Simulation summary

HCO adsorbed on Ru(10-15) precovered with 1.8 acac per nm², 1.69 nm² cell, acac: acetylacetonate; r2SCAN+rVV10//rev-vdW-DF2 (remark: the same calculation in rev-vdW-DF2 missed its lab check on clean surfaces); formation energy E$_f$ with respect to gaseous CH$_4$, H$_2$O and H$_2$: 0.59 eV
interstitial H near the interface of GeO2 on Ge(110), 1.3 Å into the amorphous GeO2 from interface 2, bonded to 1 O at charge +1, bonded to 1 O at charge -1, Fermi level at the VBM of Ge, against H2 molecules; HISS (remark: one site in one model; not checked against measurements); E$_{form}$(q = +1): -0.32 eV
Hf(cyclo[CCHCHCHCH])(CH3)2Cp adsorbed on Hf/N-terminated HfN(100); RPBE//rev-vdW-DF2 (remark: the same calculation in rev-vdW-DF2 missed its lab check); formation energy with Hf(s), CH$_4$(g) and H$_2$(g) as reference states: 12.64 eV
HCO adsorbed on Rh(111) precovered with 1.9 acac per nm², 1.57 nm² cell, acac: acetylacetonate; rev-vdW-DF2 (remark: this method missed its lab check on clean surfaces); formation energy E$_f$ with respect to gaseous CH$_4$, H$_2$O and H$_2$: 1.26 eV
CH3C(C)NC adsorbed on Al/Co-terminated CoAl(110) precovered with 3.3 AlCl per nm², 0.91 nm² cell; r2SCAN+rVV10//rev-vdW-DF2 (remark: the same calculation in rev-vdW-DF2 missed its lab check on clean surfaces; the slab's lower magnetic state isn't used); formation energy E$_f$ with respect to gaseous CH$_4$, NH$_3$ and H$_2$: 4.90 eV
adsorbed atomic C on Al-terminated Ni$_2$Al$_3$(10$\bar{1}$1); rev-vdW-DF2 (remark: this method missed its lab check); formation energy referenced to gas-phase CH$_4$ and H$_2$: 1.08 eV
SiBrI$_2$ adsorbed at the Si-terminated ZrSi$_2$(021) surface, indexed with c < a < b; RPBE//rev-vdW-DF2 (remark: the same calculation in rev-vdW-DF2 missed its lab check; some starts fell apart, so it may be short-lived); formation energy with HBr(g), SiH$_4$(g), HI(g) and H$_2$(g) as reference species: -2.07 eV
Pt(CH3)3Cp adsorbed on Pt(111); r2SCAN+rVV10//rev-vdW-DF2 (remark: the same calculation in rev-vdW-DF2 missed its lab check); formation energy (against Pt(CH3)3Cp(g)): -1.66 eV; formation energy with Pt(s), CH$_4$(g) and H$_2$(g) as reference states: 8.60 eV
atomic H adsorbed on Si-terminated MnP-type RhSi(011) (axes b < a < c) precovered with 10.1 Si per nm², lateral cell area: 1.58 nm²; rev-vdW-DF2 (remark: this method missed its lab check on clean surfaces; the surface itself rearranges; the search may have missed a lower arrangement of the layer); energy of formation from H$_2$(g): -0.51 eV; shift in adsorption energy vs. the clean surface (positive if weaker): -0.22 eV
interstitial gallium near the interface between amorphous HfO$_2$ and the underlying amorphous InGaZn$_4$O$_7$, 5.0 Å into the amorphous HfO2 from interface 1, bonded to 6 O at charge +3, Fermi level at the VBM of amorphous InGaZn4O7, against α-Ga; DFT (r2SCAN) (remark: one site in one model; not checked against measurements); E$_{form}$(q = +3): -5.41 eV
Al(CH3CH(CH2)CH3)Br adsorbed on Al-terminated D023-ZrAl3(110); rev-vdW-DF2 (remark: this method missed its lab check); formation energy relative to Al(s), HBr(g), CH$_4$(g) and H$_2$(g): 0.04 eV
N_O point defect close to the interface of amorphous Al$_2$O$_3$ on amorphous InGa$_3$Zn$_2$O$_8$, 6.3 Å into the amorphous InGa3Zn2O8 from interface 1, at a site bonded to 1 Ga + 2 In + 1 Zn, Fermi level at the VBM of amorphous InGa3Zn2O8, against N2 molecules and O2 molecules; DFT (r2SCAN) (remark: one site in one model; not converged with the cell's size; not checked against measurements); E$_{form}$(q = +1): 3.57 eV
CH$_3$CH$_2$CHC_ads on iridium (100); RPBE//rev-vdW-DF2 (remark: the same calculation in rev-vdW-DF2 missed its lab check); formation energy referenced to gas-phase CH$_4$ and H$_2$: 3.59 eV
O vacancy near the interface of ZrO$_2$ on SiO$_2$ on Si(001), 1.8 Å into the amorphous ZrO2 from interface 3, the second interface of SiO2 with ZrO2, at a site bonded to 3 Zr, Fermi level at the VBM of Si, against O2 molecules; DFT (r2SCAN) (remark: one site in one model; a lower structure may be missing; not checked against measurements); E$_{form}$(q = +2): 4.98 eV
atomic H adsorbed on Al-terminated θ-CuAl2(001) precovered with 16.4 H per nm², 1.46 nm² cell; r2SCAN+rVV10//rev-vdW-DF2 (remark: the same calculation in rev-vdW-DF2 missed its lab check on clean surfaces; the surface itself rearranges; the search may have missed a lower arrangement of the layer; may include a further rebuilding of the surface); energy of formation from H$_2$(g): 0.10 eV; shift in adsorption energy vs. the clean surface (positive if weaker): 0.17 eV
O_i near the SiO$_2$/Si$_3$N$_4$ interface, in a-Si$_3$N$_4$, 1.4 Å from interface 2, bonded to 2 Si when q = +2 and to 2 Si when q = -2, E$_F$ − E$_{VBM}$(a-Si$_3$N$_4$) = 0, O$_2$ molecular reference; DFT (r2SCAN) (remark: one site in one model; includes a wider rearrangement of the stack; the defect moves or rebonds away from this site; not converged with the cell's size; its depth differs with its charge; not checked against measurements); E$_{form}$(q = +2): 0.04 eV